Calculated properties

[DFT-PBEsol] SiSe2 (P6_222): ρ_calc = 3.280 g/cm^3, mean nearest-neighbour (NN) spacing = 2.305 Å, cell length a = 6.687 Å, c lattice constant = 7.295 Å, ⟨d⟩ from the Se site to its 2 NNs = 2.305 Å; vs measured: SiSe2 (phase not stated): density = 3.665 g/cm³
[DFT-PBE] Zn2As2O7 (C2/m): electron band mass = 0.27 m_0
[HSE06@PBE] ZnTe (P6_422), (0001)-plane biaxial strain: +0.75%: computed energy band gap = 1.13 eV; vs measured: unstrained ZnTe (phase not stated): band gap = 2.25 eV (direct, mainly room-temperature values)
[PET-OMat-S (machine-learned potential)] half-Heusler FeTaSb (F-43m), (001)-plane biaxial strain: +1%: E_strain = 3.850 meV/atom, ⟨σ_∥⟩ (tension positive) = 3.518 GPa
[PET-OMAD-S (machine-learned potential)] ordered Al0.5In0.5N (P3m1): average volume per atom = 12.9 A^3/atom
[MS2] HfS2, ultrathin sheet, under an in-plane biaxial strain of +2.25%: softest optical mode frequency at q = 0 (negative if unstable) = 150.4 1/cm
[DFT-PBE] PbMg2P2 (P-4m2) (remark: without LO-TO splitting): highest phonon wavenumber at q = 0 (without LO–TO splitting) = 256 1/cm
[DFT-PBE] ordered CaW0.5Mo0.5O4 (C2), uniaxial [010] strain of -3.6%: longest W–neighbour distance in the first coordination sphere = 1.895 Å, average strain perpendicular to the loading direction = 1.015 %